RbTlInNbTe$_4$ in I222, on the lattice of CsTlInNbTe4 by PBEsol => lowest optical-branch frequency at the BZ center (negative for an imaginary mode) 17.97 cm⁻¹
Hf$_2$ZrVN$_4$ (hafnium zirconium vanadium nitride) in P$\bar{6}$m2 by HSE06 => mean atomic volume 10.9 Å³ per atom